tetragonal Al2SbAs (P-4m2, tetragonal), substitutional lanthanum on the aluminum site (LaAl), ordered alloy; r²SCAN+rVV10; nearest-neighbor La-As distance (charge state 0) 2.84 Å; distance of the La atom from the lattice site, charge 0 0.99 Å
the reaction COOH* → CO2* + H* on Si-terminated HfSi(210) (axes b < c < a); optB88-vdW//rev-vdW-DF2 (remark: the same calculation in rev-vdW-DF2 missed its lab check); forward barrier E_a,fwd, referenced to the adsorbed reactant 0.54 eV
[V(H2O)6]³⁺ + NO3⁻ ⇌ [V(NO3)(H2O)5]²⁺ + H2O in water, ligand, in any protonation state: nitrate; ωB97M-V/SMD//B3LYP-D4 with 12 explicit outer waters (remark: this method missed its lab check; the method's mean absolute error on like measurements is 2.5 log units); log10 of the stability constant at 25 °C -5.5; standard molar Gibbs energy of reaction at 25 °C 31.2 kJ mol⁻¹
hydroxylated bixbyite In2O3(111), with 3.4 bridging OH per nm², Hf atom (in C12H33HfN4; bonded to 4 N, and to O of the surface) of reacted Hf(NEtMe)4 (turned into C12H33HfN4 (with H from the slab, on O)), coverage 0.56 per nm²; r²SCAN ΔSCF on r²SCAN+rVV10 geometries (remark: its lab check passed, but had no case like this; its calibration, in a metal, may not carry over; other products may be lower; less sure for a transition metal in a compound); binding energy E_b of the hafnium 4f7/2 level with respect to the vacuum level of the surface without adsorbates (calibrated to one measured line) 20.38 eV
a-In–Ga–Zn–O with cation ratio In:Ga:Zn = 1:2:1, O atom (bonded to 1 In and 2 Ga; 2.96 Å from the defect) at an O vacancy (charge +2; the missing O was bonded to 1 In, 1 Ga and 1 Zn; nearest metals Zn at 2.4 Å, Ga at 2.8 Å, In at 2.9 Å, Ga at 3.1 Å and Ga at 3.2 Å); HSE06 on r²SCAN geometries (remark: such values missed their lab check; a learned potential made the glass); ¹⁷O QCC (C_Q) 6.31 MHz
bare 4H-SiC(11-20), S atom (in SH; bonded to H, and to Si of the surface) of reacted H2S (split into SH (on Si) and H (on C)), coverage 0.93 per nm²; r²SCAN ΔSCF on r²SCAN+rVV10 geometries (remark: its lab check passed, but had no case like this; other products may be lower); binding energy E_b of the sulfur 2p3/2 level with respect to the vacuum level of the surface without adsorbates (calibrated to one measured line) 167.12 eV
clean copper (110) surface, ordered monolayer of the phosphonic acid C6H7O3P (R-PO(OH)2 → RPO3H* + ½ H2, R = phenyl), 3.72 molecules/nm², 1 per cell; rev-vdW-DF2 (remark: this kind of calculation missed its lab check; such changes were mostly too negative; a thicker slab binds a little more weakly); overlayer-induced change in work function ΔW -1.07 eV
•C(C)_3 defect near the interface of SiO2 on diamond(111), 0.9 Å into the diamond from interface 2; hybrid DFT (HSE06) (remark: one site in one model; this method missed its lab check); Fermi contact term of the C-13 hyperfine interaction on the highest-spin-density atom, charge state 0 224.4 MHz
polar Pca2₁ phase of HfO2 with 6.25 cat.% Sc and compensating vacancies on 1.56% of O sites, ε = -2% (biaxial), (111) film, Hf30Sc2O63 SQS supercell, uniform P reversal along the tetragonal-mediated path; DFT (PBEsol) (remark: the same calculation in r2SCAN+rVV10 missed its lab check; the tetragonal structure is no minimum here, so the path may pass by others; real films switch at far lower fields); intrinsic coercive field from the maximum slope of the switching path, forward 13.4 MV/cm; intrinsic E_c from the steepest slope of the path (backward) 11.4 MV/cm
orthorhombic TiSi (Pnma, orthorhombic), bound Ar–vacancy pair, with the vacancy on the Ti site,, Ar with 7 Si and 4 Ti neighbors; DFT (r2SCAN) (remark: rough, from a coarse k-mesh); defect relaxation volume 15.3 Å³
silicon (001) (clean, 2x1 reconstruction), band of the Ge-H stretch of GeH2 bonded to Ge (the lower in wavenumber of 2 such; one mode per cell) at the reacting site after the step Ge2H6(g) → Ge2H5* + H* (at the two atoms of one dimer (bare Si and bare Ge)), A_cell = 2.4 nm²; DFT (PBEsol) (remark: not checked against measurements; the product may have lower forms; rough, from few k-points); integrated IR absorption intensity per cell, summed over both in-plane polarisations 76 km/mol
H interstitial in amorphous SnO2; hybrid DFT (HSE06) (remark: a learned potential made the glass; the activation energy is too high, to judge by measurements on In-Ga-Zn oxides); spread (σ) between samples of the long-range migration energy barrier from the most stable site, charge +1 0.19 eV
intermediate of the aqueous Ge(OGeH3)(OH)2-OGeH3 + OH⁻ reaction (Ge–O cleavage, GeO2 cluster model), 3 further explicit waters, etchant at 1 mol/L, associative path; at this point: adduct; ωB97M-V/SMD//B3LYP-D4; Wiberg bond order between the central Ge and the leaving O 0.66; intrinsic atomic orbital (IAO) charge on the Ge center 1.68 e; IAO charge q(O) of the leaving atom -0.92 e
diamond-cubic Ge (Fd-3m), In on Ge's site next to interstitial F, in its lowest form at each charge; hybrid DFT (HSE06) (remark: the pair may not be bound); (0/−2) defect level above the top of the valence band 0.59 eV; linear pressure coefficient of ε(0/-2) − E_VBM -20 meV/GPa; shift per unit pressure of the (0/-2) trap depth measured from the conduction band edge, E_C − E_T 72 meV/GPa
wurtzite GaN (P63mc, hexagonal), defect pair of substitutional silicon on the gallium site and the nitrogen self-interstitial (Si_{Ga}–N_{i}), most stable geometry for each charge state; hybrid DFT (HSE06) (remark: the pair may not be bound; not checked against measurements); lowest principal value of the defect elastic dipole, q = +2, Fermi energy at the valence-band maximum (expansion positive) 7.8 eV; intermediate principal value of the elastic dipole tensor (positive = expansive) for charge state +2, Fermi level at the VBM 9.1 eV; largest principal elastic dipole component, q = +2, Fermi level referenced to and set at the VBM (positive sign for lattice dilation) 17.0 eV
anatase-phase TiO2(101) after fluorination, with 5.2 nm⁻² terminal F and 5.2 nm⁻² bridging F, etch step *TiF2 + HCl(g) → *TiF2-Cl + H (on 1 O) (HCl splitting its H-Cl bond), 1.16 nm² slab model; r²SCAN+rVV10; outward supercell dipole with surface-bound products minus that of the starting surface -0.01 e Å
hydroxylated α-cristobalite SiO2(101) (single silanols, 4.9 OH/nm²), Al atom (in CH6AlN2; bonded to N and C, and to 2 O of the surface) of the adsorbed product of the step O-AlMe2* + N2H4 → O-AlMe(NHNH2)* + CH4 (earlier: AlMe3 monomer binds at O-H and loses Me as CH4), adsorbed at an areal density of 0.61/nm²; HSE06 ΔSCF on r²SCAN+rVV10 geometries (remark: its lab check passed, but had no case like this; its calibration, in a metal, may not carry over; the product may have lower forms); binding energy E_b of the aluminum 2p3/2 level with respect to the vacuum level of the surface without adsorbates (calibrated to one measured line) 79.57 eV
monoclinic InGaZnO4 (P2/m, monoclinic), substitutional vanadium on the gallium site, Ga and Zn ordered in rows, charge 0, spin 1, about Cs symmetry, nucleus: Ga with 5 O at 1.87 to 2.17 Å, 3.32 Å from the atom with the most spin, mean of 2 alike; hybrid DFT (HSE06); nuclear quadrupole coupling constant (NQCC) of gallium-69 10.3 MHz; quadrupolar asymmetry parameter η_Q 0.18; atomic spin population (Voronoi partitioning) 0.001 electrons; s contribution to the site's PAW-sphere spin magnetisation 0.001 electrons
polar orthorhombic (Pca21) HfO2 with Sn on 6.25% of the cation sites, ε = 0% (biaxial), (111) film, Hf30Sn2O64 SQS supercell, uniform P reversal along the tetragonal-mediated path; HSE06 on r²SCAN+rVV10 geometries (remark: not checked against measurements); ferroelectric switching barrier 73.5 meV per formula unit
the reaction Al(N(CH3)2)I* → Al(N(CH3)2)* + I* on Al/Cu-terminated θ-CuAl2(101); harmonic transition-state theory on r²SCAN+rVV10//rev-vdW-DF2 (remark: the same calculation in rev-vdW-DF2 missed its lab check on barriers; the surface itself rearranges); log10(k_1/s⁻¹), forward step, T = 200 °C 8.2; log10(k_1/s⁻¹), forward step, T = 300 °C 8.9; log10(k_1/s⁻¹), forward step, T = 400 °C 9.5; lg(k_rev/s⁻¹) at 300 °C, site-normalised, unit coverages 7.6
amorphous HfO2 with 6.7 OH per nm², surface O atom (bonded to H and Hf, and to Ta of the adsorbate; 0.2 Å above the adsorbate-free surface's top heavy atom) beside the adsorbed product of the step O-H* + Ta(NtBu)(NEt2)3 → O-Ta(NtBu)(NEt2)2* + HNEt2, coverage 0.84 per nm²; HSE06 ΔSCF on r²SCAN+rVV10 geometries (remark: its lab check passed, but had no case like this; one small patch, and a learned potential made the glass; the product may have lower forms); binding energy E_b of the oxygen 1s level with respect to the vacuum level of the surface without adsorbates (calibrated to one measured line) 536.43 eV; O 1s relative binding energy (substrate line set to zero) 2.08 eV
α-AlF3(01-12) at the pentacoordinated surface site, ligand transfer F* + BCl3 → Cl* + BFCl2, which hands Cl to a top Al atom (originally bonded to 5 F; already with 2 Cl in place of as many F), A = 1.92 nm² per surface cell; ωB97M-V//r²SCAN+rVV10 (remark: not checked against measurements); adsorption energy of the unreacted molecule (negative = exothermic) -1.12 eV
amorphous In-Ga-Zn oxide (In:Ga:Zn = 1:4:1), O atom (bonded to 1 In and 2 Ga; 3.20 Å from the defect) at interstitial H (charge -1; as a hydroxyl; nearest metals Ga at 2.4 Å, Ga at 2.7 Å, In at 2.8 Å, In at 3.0 Å and Ga at 3.1 Å); DFT (r2SCAN) (remark: such values missed their lab check; a learned potential made the glass; metals trap two of the electrons, and in HSE06 such forms are almost never as stable as charge +1); ¹⁷O QCC (C_Q) 4.97 MHz; η_Q 0.08
the gas-phase dissociative electron attachment e⁻ + Y(NHMe)3 → Y(NHMe)2 + NHMe⁻; PBE0-D3(BJ)//ωB97X-D3(BJ) (remark: not checked against measurements); thermodynamic energy threshold E_thr at 0 K 3.36 eV